First-principles data

Co$_{4}$Pt$_{5}$Cu intermetallic (space group P4/mmm), +1% biaxial strain in the (001) plane by EAM (force field) -> strain energy per atom 1.252 meV/atom, mean in-plane stress σ$_{∥}$ (positive = tensile) 1.515 GPa